Within optB88-vdW//rev-vdW-DF2, the elementary step CH2CHCH* + * → CHCHCH* + H* on Mo5Si3(110) with Si termination (remark: the same calculation in rev-vdW-DF2 missed its lab check) is found to have an ETS − EIS, with the adsorbed reactant as initial state of 0.90 eV.

Within r²SCAN, Na on Zn's site next to Na on Zn's site in zinc-blende ZnS (F-43m) (charge 0) (remark: such values missed their lab check, which had only other elements) is found to have a S 2p initial-state CLS (binding-energy scale, perfect-crystal reference) of one atom at a distance of 2.0 Å from the defect centre of 0.89 eV, an initial-state S 2p core-level binding-energy shift relative to the perfect crystal, averaged over 2 atoms 2.4 Å from the defect center of -0.77 eV, a S 2p initial-state CLS (binding-energy scale, perfect-crystal reference) of one atom at a distance of 2.6 Å from the defect centre of 0.99 eV, a Zn 2p initial-state CLS (binding-energy scale, perfect-crystal reference) of one atom at a distance of 3.9 Å from the defect centre of 0.18 eV, an initial-state S 2p core-level binding-energy shift relative to the perfect crystal, averaged over 2 atoms 4.0 Å from the defect center of -0.88 eV and an initial-state Zn 2p core-level binding-energy shift relative to the perfect crystal, averaged over 2 atoms 4.1 Å from the defect center of 0.13 eV.

the reaction Mo((CH3)3CN)Cl2* → Mo((CH3)3CN)Cl* + Cl* on Mo(110) was studied in harmonic transition-state theory on r2SCAN+rVV10//rev-vdW-DF2 (remark: the same calculation in rev-vdW-DF2 missed its lab check on barriers; no saddle, as the path falls straight to the products), where its log₁₀(k_−1/s⁻¹), reverse step, per site with θ = 1 for each reacting adsorbate, T = 300 °C equals 6.5.

Within RPBE//r2SCAN+rVV10, the removal of one surface atom as Ag(g) on initially clean Ag(111) after adsorption of 3.5 N atoms per nm² (0.86 nm² supercell) (remark: not checked against measurements; a rebuilt layer, which a real surface needn't reach; an upper bound; r2SCAN+rVV10's magnetism here may be an artefact) is found to have a ΔE_rem (minimum over sites found, any ligands supplied by the surface) of 1.87 eV.

Within r2SCAN+rVV10 with HSE06 band edges + a hydrogenic model with r2SCAN's band mass, H at an interstitial site in rhombohedral bismuth selenide (under the most favourable growth conditions for the dopant, Δμ_H = -0.71 eV relative to the elemental phase) (remark: a lower state may be missing; not checked against measurements) is found to have an E_f(q = 0, EF = E_VBM) of 1.52 eV.

Within r2SCAN+rVV10, the reaction SiCl3* + H* → SiCl2* + HCl(g) (elimination from an adsorbed fragment; the group's Cl leaves with the other site's H, and its Si atom bonds to that site) at neighbouring atoms of two dimers in one row (Ge-SiCl3 and Ge-H) on otherwise hydrogen-terminated Ge(001) 2x1 surface (2.56 nm² supercell) is found to have a Si–Ge distance for the bond formed in the reaction, in the product of 2.46 Å.

Within r²SCAN, an extra Ru atom in amorphous Si2N2O (charge 0, mean over cells) (remark: a learned potential made the glass; an electronic state is unsure) is found to have a QTAIM charge of Ru at the transition state of migration of 0.02 e, a total magnetization at the diffusion saddle point of 2 μ_B and a glass strain energy at the top of the migration barrier of 1.62 eV.

Within r2SCAN+rVV10, P42/nmc tetragonal ZrO2 containing 6.25% magnesium and 6.25% molybdenum on the metal sites (cell and ions relaxed to zero stress, single Zr28Mg2Mo2O64 SQS cell) is found to have a V/N_cation of 33.64 Å³.

Within HSE06 ΔSCF on r2SCAN+rVV10 geometries, a C atom (bonded to 2 H and 2 C; one of 2 alike) of intact adsorbed Ru(EtCp)2 on bare monoclinic-phase HfO2 (001) substrate (coverage 0.95 × 10¹⁴ cm⁻²) (remark: its lab check passed, but had no case like this; the surface is metastable, as it has a lower form; partly dissociated, with a bond stretched by over 18%; a bond of the surface opens) is found to have a C 1s BE (vs. E_vac of the adsorbate-free surface, one-point calibration to experiment) of 290.41 eV.

Within r2SCAN+rVV10, a 4-atom Fe cluster on monolayer MoSe2 (unreacted with the surface) (remark: this method missed its lab check; rests on an intact structure that is metastable against reacting with the surface; the flat form isn't level) is found to have a relative energy of the upright or heaped isomer with respect to the flat-lying isomer of -0.38 eV.

Au on the Al site in AlN (aluminum nitride) (uncharged, 2 unpaired electrons per defect, mean over crystal directions) was studied in r2SCAN + T-matrix and Boltzmann transport (remark: this method missed its lab check; leaves out scattering by the defect's spin or reorientation; rough, as its electronic state depends on the k-points), where its lattice thermal conductivity κL (300 K, 1e17 defects/cm³) equals 337 W/m-K, its κ_lat(300 K) at a defect concentration of 1×10¹⁸ cm⁻³ equals 307 W/m-K, its lattice heat conductivity for 1 × 10¹⁹ defects per cubic centimeter at 300 K equals 231 W/m-K, its κL at 300 K with 1 × 10²⁰ defects/cm³ equals 93.7 W/m-K and its kL (300 K, defect conc. 1e21 cm⁻³) equals 20.4 W/m-K.

Within HSE, a threefold-coordinated C atom (Si_3≡C•) near the interface of SiO2 on polar 4H-SiC faces (0.8 Å into the 4H-SiC from interface 2, the C face, (000-1), of 4H-SiC against SiO2, total charge +1, reaction: among the atoms of C-H + H in a bond of the channel, a step that breaks C-H and Si-H and forms C-H and C-Si) (remark: one path at one site in one model; a more direct path may be much lower; this method missed its lab check) is found to have a saddle-point energy vs. neutral dangling bond plus gaseous H2 plus a hole at EV of 4H-SiC of -1.15 eV.